Simulation summary

Calculations on polar orthorhombic (Pca21) HfO2 with La on 6.25% of the cation sites and compensating vacancies on 1.56% of the O sites ((111) film at -2% biaxial strain, one quasi-random Hf30La2O63 cell, uniform polarization reversal with oxygen crossing the cation planes, through Pbcm) with DFT-r2SCAN (remark: not checked against measurements) yield an energy barrier to polarisation reversal, ΔE_b of 154.8 meV per formula unit, an energy of the polarization-reversed state with respect to the starting state, for a fixed dopant arrangement of 13.3 meV per formula unit and a P_sp (half the switching charge along c) of 66.4 μC/cm².